Calculations on an O atom (bonded to 3 Ga; 3.12 Å from the defect) at interstitial H (charge -1; as a hydroxyl; nearest metals Ga at 2.3 Å, Ga at 2.4 Å, Ga at 2.6 Å, Ga at 2.7 Å and Zn at 3.1 Å) in amorphous Ga-Zn oxide (Ga:Zn = 5:1) with r2SCAN (remark: not checked against measurements; a learned potential made the glass; metals trap two of the electrons; without the cell's charged background, about 0.2 eV higher per unit of positive charge; with the core hole its sign may differ) yield an initial-state O 1s core-level binding energy shift relative to the O average in the defect-free film of 0.85 eV and a ΔE_B(O 1s, initial state) with respect to the same site in the defect-free cell of -0.23 eV.
With PBEsol, we obtain for diffusion of the interstitial C along the coincidence interface of B20 CoSi(001) with Ti-terminated TiN(111) (periodic interface cell with 6:15 surface cells, 0° between the lattices, TiN strain 1.5% × -2.4%) (remark: the same calculation in r2SCAN missed its lab check; an idealized interface; not relaxed in its magnetic state; the interface was relaxed in a higher electronic state) a segregation energy referenced to the identical defect in bulk CoSi (negative values favor segregation) of -4.03 eV.